Computed values

triclinic Ti2ON2 [P1] by DFT (r2SCAN) => shortest Ti–N distance 1.93 Å, shortest Ti–O distance 1.95 Å
monoclinic titanium niobium sulfide TiNbS4 [C2/m] by r2SCAN+rVV10 => shortest Ti–S distance 2.43 Å, shortest Nb–S distance 2.46 Å